Computed values

1. Ta4Ru (space group R-3m): DFT-r2SCAN bulk modulus B 231 GPa
2. TiNiIr (space group P6_3/mmc): DFT-r2SCAN bulk modulus B 251 GPa
3. Y12Si5S28 (space group P1): r²SCAN+rVV10 bulk modulus B 74 GPa
4. AuBe2 (space group Fd-3m): r²SCAN+rVV10 bulk modulus B 164 GPa
5. ZrTi2Te (space group Cmcm): DFT-r2SCAN bulk modulus B 115 GPa
6. La4AsS3 (space group I4/mmm): r²SCAN+rVV10 bulk modulus B 83 GPa
7. Na3GdI3Br3 (space group R3): r²SCAN+rVV10 bulk modulus B 17 GPa
8. Sc5Hf3N8 (space group R-3m): r²SCAN+rVV10 bulk modulus B 241 GPa
9. Ba2MgF6 (space group I4/mmm): DFT-r2SCAN bulk modulus B 68 GPa
10. Sc2MgO (space group R-3m): DFT-PBEsol bulk modulus B 81 GPa
11. Ir2In3 (space group P-3m1): DFT-r2SCAN bulk modulus B 150 GPa
12. B1 magnesium telluride: r²SCAN+rVV10 bulk modulus B 52 GPa
13. V3CP (space group Cmcm): DFT-r2SCAN bulk modulus B 238 GPa
14. NpNbO4 (space group C2/c): DFT-r2SCAN bulk modulus B 127 GPa
15. Ta2Ni3S8 (space group Pbam): DFT-r2SCAN bulk modulus B 37 GPa
16. ScTi3N (space group Pmn2_1): DFT-r2SCAN bulk modulus B 114 GPa